Computed values

DFT (r2SCAN) gives Zn substituting for Al in Ce3AlC (Pm-3m) (1 in 8) (remark: doubtful) a net spin moment of the cell of 19.93 μB. r2SCAN+rVV10 predicts that a neutral oxygen-site vacancy (site 2 of 2) in double perovskite Pb₂CoTeO₆ (C2/m) (30-atom cell) has a net spin moment of the cell of 9 μB and a largest spin moment on one atom of 2.602 μB. HISS predicts that a neutral aluminum-on-antimony antisite defect (site 2 of 5) in Ga₂Al₅As₂Sb₅ (R3m) (42-atom cell) (remark: doubtful: the moment doesn't fit the electron count, so bands are partly filled on this k-mesh) has a net spin moment of the cell of 1 μB and a largest spin moment on one atom of 0.163 μB. ωB97X predicts that P substituting for Te in La2TeH4 (R-3m) (14.3% P) has a net spin moment of the cell of 1 μB and a largest spin moment on one atom of 0.327 μB.